According to a mean-field microkinetic model on optB88-vdW//rev-vdW-DF2 (worse than guessing on published processes), thermal ALD of Ni2Si on Ni-terminated δ-Ni2Si(100) (axes b < a < c) from NiCp(NO), then SiH2Cl2 (doses: 10 Pa for 2 s then 100 Pa for 10 s, with 5 s purges) (remark: this model missed its lab check; the precursor already loosens a ligand as it lands; the model has no sink for the precursor's carbon, so any that stays limits growth; some by-products' volatility is assumed; self-limited growth, off the film's composition, with solid SiC favoured) has a net areal density of Ni atoms added per cycle at 200 °C of 5.9 atoms/nm², a net areal density of Si atoms added per cycle at 200 °C of 9.2 atoms/nm², a net areal density of Ni atoms added per cycle at 300 °C of 4.1 atoms/nm² and a net areal density of Si atoms added per cycle at 300 °C of 7.2 atoms/nm².
At the a mean-field microkinetic model on optB88-vdW//rev-vdW-DF2 (worse than guessing on published processes) level, thermal ALD of NiSi on Ni/Si-terminated NiSi(111) from Ni(CH2CHCH2)Cp, then SiH3N(CH3)2 (doses: 10 Pa for 2 s then 100 Pa for 10 s, with 5 s purges) (remark: this model missed its lab check; the model has no sink for the precursor's carbon, so any that stays limits growth; no growth of NiSi, with solid C favoured; that may be false, as this functional puts deposition too far uphill; not yet steady) shows a net areal density of Ni atoms added per cycle at 200 °C of 0.013 atoms/nm², a net areal density of Si atoms added per cycle at 200 °C of 0.026 atoms/nm², a net areal density of Ni atoms added per cycle at 300 °C of 0.020 atoms/nm² and a net areal density of Si atoms added per cycle at 300 °C of 0.041 atoms/nm².
According to a mean-field microkinetic model on r²SCAN+rVV10//rev-vdW-DF2 (worse than guessing on published processes), thermal ALD of NiSi2 on Si-terminated NiSi2(111) using Ni(CO)4 and then SiH3Cl (doses: 10 Pa for 2 s then 100 Pa for 10 s, with 5 s purges) (remark: this model missed its lab check; growth from the precursor alone may be false; the model has no sink for the precursor's carbon, so any that stays limits growth; some by-products' volatility is assumed; saturation is unsure, as dense layers rebuild the surface; no growth of NiSi2, with solid SiO2 favoured; that may be false, as this functional puts deposition too far uphill; not yet steady) has a net areal density of Ni atoms added per cycle at 200 °C of 0.0087 atoms/nm² and a net areal density of Si atoms added per cycle at 200 °C of 0.00 atoms/nm².